Task: estimate the r²SCAN result for GdN2U (space group R-3m, No. 166) (remark: the magnetic order is undecided).
Answer: max. atomic moment 6.94 μB, saturation magnetic polarisation J_s 0.00 T, magnitude of the spin polarisation P at the Fermi energy 0.0 % and energy by which FM order is favored over the best competing order -2 meV per magnetic atom

Q: What does r2SCAN+D3 give for Gd4S4SeTe (space group P2/m, No. 10)?
A: The max. atomic moment is 6.96 μB, the saturation magnetic polarisation J_s is 0.00 T and the energy by which FM order is favored over the best competing order is -3 meV per magnetic atom.

Task: estimate the r²SCAN result for Au5Mn4Sn4 (space group P-43m, No. 215).
Answer: max. atomic moment 4.27 μB, saturation magnetic polarisation J_s 0.75 T, magnitude of the spin polarisation P at the Fermi energy 24 % and energy by which FM order is favored over the best competing order 57 meV per magnetic atom

Q: What does r²SCAN give for B4CoNp (space group I4/mmm, No. 139) (remark: the magnetic order is undecided)?
A: The max. atomic moment is 3.20 μB, the saturation magnetic polarisation J_s is 0.72 T and the magnitude of the spin polarisation P at the Fermi energy is 60 %.

Task: estimate the r2SCAN+rVV10 result for AlF5Mn (space group Cmcm, No. 63).
Answer: max. atomic moment 4.15 μB, saturation magnetic polarisation J_s 0.00 T and energy by which FM order is favored over the best competing order -4 meV per magnetic atom
Experimentally, AlF5Mn (phase not stated) has an ordered moment of 4.05 μB (for Mn, 1.2 K).

Q: What does GGA-PBE give for Be3Fe (space group P6_3/mmc, No. 194)?
A: The max. atomic moment is 1.07 μB, the saturation magnetic polarisation J_s is 0.00 T, the magnitude of the spin polarisation P at the Fermi energy is 0.0 % and the energy by which FM order is favored over the best competing order is -15 meV per magnetic atom.

Q: What does r²SCAN give for Fe4PrY (space group F-43m, No. 216) (remark: 4f moments left out)?
A: The max. atomic moment is 2.63 μB, the saturation magnetic polarisation J_s is 0.90 T, the magnitude of the spin polarisation P at the Fermi energy is 76 % and the energy by which FM order is favored over the best competing order is 71 meV per magnetic atom.

Q: What does r2SCAN+U give for BFe2O12Te4 (space group I2_12_12_1, No. 24)?
A: The max. atomic moment is 3.78 μB, the saturation magnetic polarisation J_s is 0.00 T and the energy by which FM order is favored over the best competing order is -3.6 meV per magnetic atom.

Q: What does GGA-PBE give for V3CoB2 (space group Amm2)?
A: The max. atomic moment is 1.07 μB, the saturation magnetic polarisation J_s is 0.09 T and the magnitude of the spin polarisation P at the Fermi energy is 31 %.

Q: What does GGA-PBE give for MnRh2V (space group Fm-3m, No. 225)?
A: The max. atomic moment is 3.61 μB, the saturation magnetic polarisation J_s is 1.03 T, the magnitude of the spin polarisation P at the Fermi energy is 3 % and the energy by which FM order is favored over the best competing order is 31 meV per magnetic atom.

Q: What does r²SCAN give for BiCu2F8Li (space group I422, No. 97)?
A: The max. atomic moment is 0.76 μB, the saturation magnetic polarisation J_s is 0.00 T and the energy by which FM order is favored over the best competing order is -2 meV per magnetic atom.

Task: estimate the r²SCAN result for CuFe2NaSe4 (space group Cm, No. 8).
Answer: max. atomic moment 3.41 μB, saturation magnetic polarisation J_s 0.00 T and energy by which FM order is favored over the best competing order -397.3 meV per magnetic atom

Task: estimate the r2SCAN+U+rVV10 result for Ca2FeSeCl4 (space group P-1).
Answer: max. atomic moment 3.43 μB and saturation magnetic polarisation J_s 0.00 T

Task: estimate the GGA-PBE result for NpPdSn (space group P-62m, No. 189).
Answer: max. atomic moment 3.70 μB, saturation magnetic polarisation J_s 0.70 T, magnitude of the spin polarisation P at the Fermi energy 78 % and energy by which FM order is favored over the best competing order 1 meV per magnetic atom

Task: estimate the r²SCAN result for ClEuPYb (space group P-3m1, No. 164) (remark: the magnetic order is undecided).
Answer: max. atomic moment 6.79 μB, saturation magnetic polarisation J_s 0.79 T, magnitude of the spin polarisation P at the Fermi energy 76 % and energy by which FM order is favored over the best competing order 0.0 meV per magnetic atom

Task: estimate the r²SCAN result for PaS3Se3U2 (space group P-62m, No. 189).
Answer: max. atomic moment 2.29 μB, saturation magnetic polarisation J_s 0.29 T, magnitude of the spin polarisation P at the Fermi energy 100 % and energy by which FM order is favored over the best competing order 12 meV per magnetic atom

Q: What does r2SCAN+rVV10 give for CoMnMoO6 (space group P4_2nm, No. 102)?
A: The max. atomic moment is 2.51 μB, the saturation magnetic polarisation J_s is 0.00 T and the energy by which FM order is favored over the best competing order is -73 meV per magnetic atom.

Q: What does r²SCAN give for CaMnO6Tc2 (space group R3, No. 146)?
A: The max. atomic moment is 4.12 μB, the saturation magnetic polarisation J_s is 0.51 T and the energy by which FM order is favored over the best competing order is -194 meV per magnetic atom.

Q: What does HSE give for F8ReW (space group P4/mmm, No. 123)?
A: The max. atomic moment is 1.37 μB and the saturation magnetic polarisation J_s is 0.00 T.

Task: estimate the r2SCAN+U result for Na2CoO3 (space group Cmc21).
Answer: max. atomic moment 2.90 μB, saturation magnetic polarisation J_s 0.00 T and energy by which FM order is favored over the best competing order -223 meV per magnetic atom

Task: estimate the r²SCAN result for IrF4 (space group Fdd2).
Answer: max. atomic moment 0.45 μB, saturation magnetic polarisation J_s 0.18 T and energy by which FM order is favored over the best competing order 2 meV per magnetic atom

Task: estimate the r2SCAN+U result for Br6Cs2Fe (space group Fm-3m, No. 225) (remark: the magnetic order is undecided).
Answer: max. atomic moment 3.84 μB, saturation magnetic polarisation J_s 0.15 T, magnitude of the spin polarisation P at the Fermi energy 65 % and energy by which FM order is favored over the best competing order 2 meV per magnetic atom

Task: estimate the GGA-PBE result for Al3VO6 (space group R3).
Answer: max. atomic moment 1.48 μB, saturation magnetic polarisation J_s 0.00 T and energy by which FM order is favored over the best competing order -2 meV per magnetic atom

Task: estimate the r2SCAN+U result for Ce3N2O8U2 (space group C2/m, No. 12) (remark: the magnetic order is undecided).
Answer: max. atomic moment 0.85 μB and magnitude of the spin polarisation P at the Fermi energy 100 %